First-principles data

crystal & system & method & remark & result \\
\hline
the aqueous cleavage of the Si-O bond of Si(OSiH3)2(O⁻)-OSiH3 (a cluster model of SiO2 in an alkali) by HF with H3O⁺ & 3 further explicit waters, etchant at 1 mol/L, its parts already together, associative path & r²SCAN-D4/SMD//B3LYP-D4 & this method missed its lab check & ΔG$_{RC}$ relative to isolated reactants (T = 25 °C) -69.6 kJ/mol; activation free energy ΔG‡ from the isolated reactants to TS1 at 25 °C (H transfer with formation of the Si-F bond) -31.4 kJ/mol; ΔG of the first intermediate (adduct) vs. separated reactants at 25 °C -48.5 kJ/mol; relative Gibbs energy of the adduct INT2 (25 °C, separated reactants as zero) -41.6 kJ/mol; relative free energy of the product complex (PC) at 25 °C, with the sum of the isolated reactants set to zero -65.2 kJ/mol \\
the aqueous cleavage of the Si-H bond of Si(GeH3)3-H (a cluster model of SiGe) by F⁻ with NH4⁺ & 3 further explicit waters, etchant at 1 mol/L, its parts already together, associative path & ωB97M-V/C-PCM//B3LYP-D4 & this method missed its lab check & ΔG$_{RC}$ relative to isolated reactants (T = 25 °C) 44.7 kJ/mol; first transition-state free energy referenced to the reactants at infinite separation (silicon–fluorine bond formation, 25 °C) 76.0 kJ/mol; ΔG(INT) vs. separated reactants (adduct, 25 °C) 53.4 kJ/mol; free energy of the second transition state (Si–H bond breaking and hydrogen transfer) with respect to the isolated reactants at 25 °C 107.9 kJ/mol; relative free energy of the product complex (PC) at 25 °C, with the sum of the isolated reactants set to zero -8.7 kJ/mol \\
H$_{3}$O⁺-mediated In–N bond hydrolysis in In(OH)$_{2}$(H$_{2}$O)–NH$_{2}$ (InN cluster model) in aqueous solution & 3 extra explicit H2O, [etchant] = 1 M, hydrolysis pathway & PBE0-D3(BJ)/SMD//B3LYP-D4 & this method missed its lab check; includes the metal's uptake of water; the metal may hold too few waters & ΔG$_{RC}$ relative to isolated reactants (T = 25 °C) -39.7 kJ/mol \\
aqueous cleavage of the Si-C bond of SiF3-CH=CH2 (a cluster model of a low-k film, as made or after a plasma) by water & neat H₂O, associative path, 3 added explicit H₂O & r²SCAN-D4/SMD//B3LYP-D4 & this method missed its lab check & ΔG$_{RC}$ relative to isolated reactants (T = 25 °C) 26.0 kJ/mol; first transition-state free energy referenced to the reactants at infinite separation (silicon–oxygen bond formation, 25 °C) 29.8 kJ/mol; ΔG of the first intermediate (adduct) vs. separated reactants at 25 °C 15.0 kJ/mol; ΔG of TS2 vs. separated reactants (H transfer, 25 °C) 11.9 kJ/mol; relative Gibbs energy of the adduct INT2 (25 °C, separated reactants as zero) 13.8 kJ/mol; Gibbs energy of the third transition state relative to the separated reactants (Si-O forms, Si-C breaks and 2 H transfers, 25 °C) 92.9 kJ/mol \\
H$_{3}$O⁺-mediated In–As bond hydrolysis in In(OH)$_{2}$(H$_{2}$O)–AsH$_{2}$ (InAs cluster model) in aqueous solution & cluster-continuum, 1 added explicit waters, etchant at 1 M, hydrolysis path & ωB97M-V/C-PCM//B3LYP-D4 & this method missed its lab check; includes the metal's uptake of water; the metal may hold too few waters; with so few waters the separated reactants lie too high, so the etchant seems too reactive & ΔG$_{RC}$ relative to isolated reactants (T = 25 °C) -81.4 kJ/mol; G(TS1) − G(separated reactants), 3 H transfers, 25 °C 60.7 kJ/mol; free-energy change at 25 °C from the separated reactants to the intermediate with the bond unbroken and no new group besides water on the metal 0.5 kJ/mol; relative free energy of the product complex (PC) at 25 °C, with the sum of the isolated reactants set to zero 9.1 kJ/mol \\
Si-O bond breaking by H$_{3}$PO$_{4}$(aq) in SiO$_{2}$ modeled as a SiF$_{3}$-OSi(OH)$_{3}$ cluster & 1 further explicit water, etchant at 1 mol/L, associative path & r²SCAN-D4/SMD//B3LYP-D4 & this method missed its lab check & ΔG$_{RC}$ relative to isolated reactants (T = 25 °C) 6.1 kJ/mol; ΔG of the first intermediate (adduct) vs. separated reactants at 25 °C -2.1 kJ/mol; free energy of the second transition state (formation of the Si–O bond) relative to the isolated reactants at 25 °C 30.6 kJ/mol; relative Gibbs energy of the adduct INT2 (25 °C, separated reactants as zero) 22.1 kJ/mol; Int3 adduct free energy vs. free reactants (25 °C) 35.8 kJ/mol; G(TS4) − G(separated reactants) for Si-O cleavage at 25 °C 41.4 kJ/mol \\
Si-O bond cleavage of Si(OH)$_{2}$-O in ring Si(OH)$_{2}$O(SiH$_{2}$O)$_{2}$ (strained-SiO$_{2}$ cluster model) by H2O with NH$_{3}$ assistance, in aqueous solution & 3 extra explicit H2O, [etchant] = 1 M, associative pathway & ωB97M-V/C-PCM//B3LYP-D4 & this method missed its lab check & ΔG$_{RC}$ relative to isolated reactants (T = 25 °C) 23.9 kJ/mol; activation free energy ΔG‡ from the isolated reactants to TS1 at 25 °C (H transfer with formation of the Si-O bond) 56.4 kJ/mol; ΔG(INT) vs. separated reactants (adduct, 25 °C) 39.2 kJ/mol; ΔG‡(TS2) with respect to the separated reactants for Si–O bond scission at 25 °C 53.0 kJ/mol; relative free energy of the product complex (PC) at 25 °C, with the sum of the isolated reactants set to zero 14.7 kJ/mol \\
Si–Ge bond oxidation reaction between SiH(GeH$_{3}$)(OH)-GeH$_{3}$ (cluster representation of SiGe) and the aqueous H$_{2}$O$_{2}$/HCl system & 1 mol dm⁻³ preassociated etchant, 3 further water molecules treated explicitly, oxidation in more than one elementary step & PBE0-D3(BJ)/SMD//B3LYP-D4 & this method missed its lab check & ΔG$_{RC}$ relative to isolated reactants (T = 25 °C) 12.2 kJ/mol; activation free energy ΔG‡ from the isolated reactants to TS1 at 25 °C (H transfer with formation of the Si-O bond) 46.7 kJ/mol; ΔG(INT) vs. separated reactants (adduct, 25 °C) 43.9 kJ/mol; TS2 free energy at 25 °C referenced to infinitely separated reactants (Ge-O bond making, Si-Ge and O-O bond breaking, H transfer) 81.4 kJ/mol; relative free energy of the product complex (PC) at 25 °C, with the sum of the isolated reactants set to zero -433.0 kJ/mol \\
the aqueous cleavage of the Ge-O bond of Ge(OGeH3)2(OH)-OGeH3 (a cluster model of GeO2) by HCl & 3 further explicit waters, etchant at 1 mol/L, its parts already together, associative path & ωB97M-V/C-PCM//B3LYP-D4 & this method missed its lab check & ΔG$_{RC}$ relative to isolated reactants (T = 25 °C) 15.3 kJ/mol; activation free energy ΔG‡ from the isolated reactants to TS1 at 25 °C (H transfer with formation of the Ge-Cl bond) 9.4 kJ/mol; ΔG of the first intermediate (adduct) vs. separated reactants at 25 °C 6.7 kJ/mol; relative Gibbs energy of the adduct INT2 (25 °C, separated reactants as zero) 7.5 kJ/mol; ΔG‡(TS2) with respect to the separated reactants for Ge–O bond scission at 25 °C 17.6 kJ/mol; relative free energy of the product complex (PC) at 25 °C, with the sum of the isolated reactants set to zero 18.1 kJ/mol \\
aqueous-phase acidic Si–Cl hydrolysis with H$_{3}$O⁺ in a Si(SiH$_{3}$)$_{3}$–Cl cluster representing silicon after halogen etching & 6 additional explicit water molecules, 1 M etchant, direct pathway without adduct formation & r²SCAN-D4/SMD//B3LYP-D4 & this method missed its lab check; probably too high, as the hydronium must stay beside the bond & ΔG$_{RC}$ relative to isolated reactants (T = 25 °C) 34.1 kJ/mol; free-energy barrier from the separated reactants for Si–O bond formation and Si–Cl bond cleavage with hydrogen transfer at 25 °C 46.8 kJ/mol; relative free energy of the product complex (PC) at 25 °C, with the sum of the isolated reactants set to zero 17.0 kJ/mol \\
aqueous Si(OSiH$_{3}$)$_{2}$F-OSiH$_{3}$ + H$_{3}$PO$_{4}$ + H$_{3}$O⁺ reaction (Si–O cleavage, SiO$_{2}$ cluster model) & explicit solvation by 3 extra waters, 1 molar etchant in preassociated form, associative channel & r²SCAN-D4/SMD//B3LYP-D4 & this method missed its lab check & ΔG$_{RC}$ relative to isolated reactants (T = 25 °C) 30.9 kJ/mol; first transition-state free energy referenced to the reactants at infinite separation (silicon–oxygen bond formation, 25 °C) 66.6 kJ/mol; ΔG of the first intermediate (adduct) vs. separated reactants at 25 °C 53.8 kJ/mol; ΔG of TS2 vs. separated reactants (H transfer, 25 °C) 59.3 kJ/mol; G$_{rel}$ of the 3rd TS (Si-O bond-breaking step, T = 25 °C, zero at isolated reactants) 70.4 kJ/mol \\
aqueous cleavage of the Si-Si bond of Si(OH)3-SiH2PH2 (a cluster model of phosphorus-doped silicon) by HF & 3 extra explicit H2O, [etchant] = 1 M, associative pathway & ωB97M-V/C-PCM//B3LYP-D4 & this method missed its lab check & ΔG$_{RC}$ relative to isolated reactants (T = 25 °C) 21.8 kJ/mol; first transition-state free energy referenced to the reactants at infinite separation (silicon–fluorine bond formation, 25 °C) 57.8 kJ/mol; ΔG of the first intermediate (adduct) vs. separated reactants at 25 °C 38.4 kJ/mol; free energy of the second transition state (Si–Si bond breaking) with respect to the isolated reactants at 25 °C 79.5 kJ/mol; Gibbs energy of the 2nd intermediate with respect to the infinitely separated reactants at 25 °C (bond ruptured, new group attached to the centre) 61.1 kJ/mol; TS3 free energy referenced to the free reactants (H transfer, 25 °C) 60.9 kJ/mol \\